GGA-PBEsol gives Y₂Zr₂Se₃S₃ in Pm a shear modulus (Hill average) of 30.05 GPa, a Young's modulus (Hill average) of 71.08 GPa, a Poisson's ratio (Hill average) of 0.182, a longitudinal speed of sound in a polycrystal of 4.059 km/s, a transverse speed of sound in a polycrystal of 2.530 km/s and an elastic Debye temperature of 285.7 K.

TM gives Fe₅Ir in Amm2 (remark: doubtful) a calculated band gap of 0.0 eV.

vdW-DF3-opt2 gives TiS in P-6m2 (16 GPa) a density of states within about 0.2 eV of the Fermi level of 0.156 states/eV per atom and a mean Fermi velocity of 2.333 10⁵ m/s.

r²SCAN gives La₂IrIn₈ in P4/mmm (+2% strain applied along the [110] axis) a mean transverse strain of -0.552 %.